Computed values

A self-trapped hole in CrO3 (space group Ama2, #40) was studied in r²SCAN+rVV10, where its trapping energy equals 0.24 eV, its level above valence band equals 1.05 eV, its distortion energy equals 0.81 eV and its hopping barrier equals 0.19 eV. Ti2Ca3O7(100) surface (space group Cmc2_1, #36) (terminated by O over Ca, from the bulk band edges) was studied in r2SCAN meta-GGA, where its ionization energy equals 4.62 eV. Within r²SCAN with HSE06 band edges, Ti(i) in Ti4Ag2O9 (space group C2/m, #12) (chemical potential limit: equilibrium with host decomposition phases) (remark: further charges may be stable) is found to have a formation energy with Fermi level in mid gap of 5.53 eV. ZnMgY(10-10) surface (space group P-62m, #189) (terminated by Mg over ZnMgY) was studied in r2SCAN meta-GGA, where its work function equals 3.49 eV. Within r2SCAN meta-GGA, GaPdHo(101) surface (space group Pnma, #62) (terminated by HoPd over Ho) is found to have a work function of 3.33 eV. Vanadium at the Si position in α-Si3N4 (6c site (0.08, 0.51, 0)) was studied in r²SCAN with HSE06 band edges, where its unpaired electrons (charge +1) equals 0.00, its unpaired electrons (charge 0) equals 1, its unpaired electrons (charge -1) equals 2 and its unpaired electrons (charge -2) equals 3. DyCl3(021) surface (space group Cmcm, #63) (terminated by Cl over Dy) was studied in r²SCAN+rVV10 (remark: 4f levels left out), where its tensile surface stress averaged over directions equals 0.5 N/m. As(In) in bixbyite In2O3 (space group Ia-3, #206) (8a position (0, 0, 0), optimal growth conditions for forming this defect) was studied in r²SCAN with HSE06 band edges (remark: further charges may be stable), where its formation energy with Fermi level in mid gap equals -1.33 eV.